Simulation summary

Ga2Al2SnO8 [C2/m, no. 12], P_O (next to 2 Al and 1 Sn), with 12.5% phosphorus / DFT (PBE) (remark: doubtful) / cell spin magnetic moment 0.250 μ_B / largest atomic spin magnetic moment 0.097 μ_B
Li2PdO2 [Immm, no. 71], neutral V_Pd, 45-atom host supercell / optB88-vdW (remark: doubtful: the moment doesn't fit the electron count, so bands are partly filled on this k-mesh) / cell spin magnetic moment 1.722 μ_B / largest atomic spin magnetic moment 0.275 μ_B
silver bifluoride [R-3m, no. 166], neutral V_F, 52-atom host supercell / DFT (r2SCAN) / cell spin magnetic moment 1 μ_B / largest atomic spin magnetic moment 0.058 μ_B
beta-silicon nitride, S_N (site 1 of 2), 1 out of 16 / DFT (PBE) (remark: doubtful) / cell spin magnetic moment 0.159 μ_B / largest atomic spin magnetic moment 0.010 μ_B
Li5Cl4Br [I4/mmm], neutral Li vacancy (next to 6 Cl), 50-atom cell / DFT (r2SCAN) (remark: doubtful: the moment doesn't fit the electron count, so bands are partly filled on this k-mesh) / cell spin magnetic moment 0.673 μ_B / largest atomic spin magnetic moment 0.061 μ_B
CdMnTe2 [Cm, no. 8], neutral V_Te (next to 3 Cd and 1 Mn), 32-atom host supercell / DFT (LDA) / cell spin magnetic moment 0.000 μ_B / largest atomic spin magnetic moment 4.538 μ_B
Si7Ge [Cm, no. 8], In_Ge, 1 out of 4 / DFT (r2SCAN) (remark: doubtful) / cell spin magnetic moment 0.091 μ_B / largest atomic spin magnetic moment 0.011 μ_B
Li6Cl5Br [P2/m, no. 10], Te_Cl (site 2 of 3), 1 out of 10 / PW91 (remark: doubtful: the moment doesn't fit the electron count, so bands are partly filled on this k-mesh) / cell spin magnetic moment 0.778 μ_B / largest atomic spin magnetic moment 0.259 μ_B
potassium hexafluorogermanate [P-3, no. 147], neutral F_i, 27-atom host supercell / revTPSS / cell spin magnetic moment 1 μ_B / largest atomic spin magnetic moment 0.594 μ_B
Sn3GeO8 [P2, no. 3], Ga_Sn (site 1 of 3), 1 out of 6 / DFT (r2SCAN) / cell spin magnetic moment 1 μ_B / largest atomic spin magnetic moment 0.184 μ_B
Hf3Zr2S3Se7 [P3m1, no. 156], Cl_S (site 3 of 3), 1 out of 9 / r2SCAN+D3(BJ) (remark: doubtful: the moment doesn't fit the electron count, so bands are partly filled on this k-mesh) / cell spin magnetic moment 0.518 μ_B / largest atomic spin magnetic moment 0.067 μ_B
Ge2SiN4 [Pm, no. 6], neutral V_Ge (site 1 of 4), 42-atom host supercell / DFT (PBE) / cell spin magnetic moment 4 μ_B / largest atomic spin magnetic moment 0.642 μ_B
CaZrTa2O8 [C2, no. 5], W_Ta (site 2 of 2), 1 out of 4 / WC / cell spin magnetic moment 1 μ_B / largest atomic spin magnetic moment 0.673 μ_B
Ga2InN3 [P-3m1, no. 164], Cd_In, 1 out of 4 / rSCAN / cell spin magnetic moment 1 μ_B / largest atomic spin magnetic moment 0.085 μ_B
CdCl2, In substituting for Cd in a sheet, 25% In / PBEsol+D3 (remark: doubtful: the moment doesn't fit the electron count, so bands are partly filled on this k-mesh) / cell spin magnetic moment 0.870 μ_B / largest atomic spin magnetic moment 0.515 μ_B
tungsten diselenide, Ga_W in a sheet, 1 out of 12 / DFT (PBEsol) (remark: doubtful: the moment doesn't fit the electron count, so bands are partly filled on this k-mesh) / cell spin magnetic moment 0.501 μ_B / largest atomic spin magnetic moment 0.042 μ_B